C-type lanthana, Cl_O defect
functional: r2SCAN with HSE06 band edges
remark: further charges may be stable
number of unpaired electrons in the +1 charge state: 0.00
number of unpaired electrons in the 0 charge state: 1

BaHf2O5 [C2/m, monoclinic]
functional: r2SCAN with HSE06 band edges
p-type doping limit above the VBM: 1.29 eV
n-type pinning energy below the conduction band minimum: 0.38 eV

gittinsite (CaZrSi2O7), neutral V_O defect, Wyckoff position 2b (0, 0.23, 0.5), in the O-rich limit
functional: r²SCAN
formation enthalpy: 6.01 eV

(100)-oriented BaSi2-type strontium digermanide surface, Sr-terminated, with Ge beneath
functional: r²SCAN
outward shift δz of outer Sr atoms with respect to mid-slab: -0.35 Å